Compound & Symmetry & Case & Method & Result \\
\hline
Ca6 O1 Sn2 & P$\bar{3}$m1 & - & r2SCAN & a-axis lattice constant 6.937 Å; lattice constant c 5.694 Å; ρ 3.457 g/cm³; mean nearest-neighbour (NN) spacing 2.632 Å; minimum distance between any two atoms 2.394 Å \\
Ag4SbSe4 & C2/m & (110) surface, 11.0 Å film & LDA & vacuum work function 5.6 eV \\
Cu1 Fe2 Rh3 & P$\bar{3}$m1 & (10$\bar{1}$0)-oriented surface, 10.8 Å film & r2SCAN & vacuum work function 4.5 eV \\
Cd3 O7 Zn4 & R3m & neutral Cd vacancy (V$_{Cd}$) (site 2 of 3), 42-atom cell & r2SCAN & calculated largest eigenvalue gap in the neighborhood of the Fermi level 0.265 eV; calculated highest occupied to lowest unoccupied eigenvalue gap 0.000 eV \\